{"compound": "Si3N4/Al0.25Ga0.75N stack with interfaces on the polar Al0.25Ga0.75N faces", "system": "N atom (bonded to 3 Si at 1.74 to 1.78 Å; 2.4 Å from the defect's centre; 5.7 Å into the amorphous Si3N4 from the interface at the metal face (0001) of Al0.25Ga0.75N) at interstitial H (charge -1; 4.9 Å into the amorphous Si3N4 from the interface at the metal face (0001) of Al0.25Ga0.75N) in a stack", "method": "hybrid DFT (HSE06)", "remark": "one small model of the interface", "ground-state IAO charge of N [e]": -1.10}
{"compound": "Si3N4 on Si(001)", "system": "N atom (bonded to 4 Si at 1.78 to 1.98 Å; 3.0 Å from the defect's centre; 1.8 Å into the amorphous Si3N4 from the interface) at an N vacancy (charge 0; spin moment 1 μB; 3.3 Å into the amorphous Si3N4 from the interface) in a stack", "method": "hybrid DFT (HSE06)", "remark": "one small model of the interface", "ground-state IAO charge of N [e]": -0.98}
{"compound": "Si(001)/nitrided SiO2/HfO2 stack", "system": "N atom (bonded to 1 Si at 1.69 Å and 3 Hf at 2.05 to 2.65 Å; 0.4 Å into the amorphous SiO2 from the SiO2/HfO2 interface nearest the channel's lower face) in a stack", "method": "hybrid DFT (HSE06)", "remark": "one small model of the interface", "ground-state IAO charge of N [e]": -1.03}
{"compound": "amorphous InGaZnO4 capped with amorphous SiO2", "system": "added N atom (bonded to 1 O at 1.20 Å and 2 In at 2.26 to 2.40 Å; 0.2 Å into the amorphous InGaZnO4 from the interface) at an O vacancy with added N (charge +3; spin moment 2 μB; 0.2 Å into the amorphous InGaZnO4 from the interface) in a stack", "method": "hybrid DFT (HSE06)", "remark": "one small model of the interface; includes a wider rearrangement of the stack; atoms move off their sites", "ground-state IAO charge of N [e]": -0.21}
{"compound": "SiO2-on-Si3N4 structure (model no. 2)", "system": "N atom (bonded to 1 H at 1.01 Å and 2 Si at 1.69 to 1.71 Å; 1.0 Å into the amorphous Si3N4 from the interface) in a stack", "method": "hybrid DFT (HSE06)", "remark": "one small model of the interface", "ground-state IAO charge of N [e]": -1.06}
{"compound": "amorphous Al2O3 on amorphous InGaZnO4", "system": "added N atom (bonded to 1 H at 1.01 Å, 1 Al at 1.82 Å, 1 Ga at 1.98 Å and 1 In at 2.21 Å; 0.7 Å into the amorphous InGaZnO4 from the interface) at an O vacancy with added NH (charge 0; 1.2 Å into the amorphous InGaZnO4 from the interface) in a stack", "method": "hybrid DFT (HSE06)", "remark": "one small model of the interface", "ground-state IAO charge of N [e]": -0.93}
{"compound": "Si4O5N2-covered Si(001)", "system": "N atom (bonded to 3 Si at 1.74 to 1.79 Å; 2.6 Å from the defect's centre; 0.3 Å into the amorphous Si4O5N2 from the interface) at an O vacancy (charge 0; 2.7 Å into the amorphous Si4O5N2 from the interface) in a stack", "method": "hybrid DFT (HSE06)", "remark": "one small model of the interface", "ground-state IAO charge of N [e]": -1.03}
{"compound": "Al0.25Ga0.75N/GaN(0001) with the Al0.25Ga0.75N coherently strained to the substrate", "system": "N atom (bonded to 4 Ga at 1.94 to 1.96 Å; 5.0 Å from the defect's centre; 1.0 Å into the GaN from the interface at the N face (000-1) of GaN) at interstitial H (charge -1; 0.3 Å into the Al0.25Ga0.75N from the interface at the N face (000-1) of GaN) in a stack", "method": "hybrid DFT (HSE06)", "remark": "one small model of the interface; the alloy is an ordered stand-in", "ground-state IAO charge of N [e]": -0.86}